* Li(O2)4 (space group No. 166): r²SCAN ρ 2.05 g/cm³, energy above the lowest-energy combination of other phases 56 meV/atom, atomization energy per atom 3.01 eV/atom, electronic DOS g(EF) 0.03 per eV per atom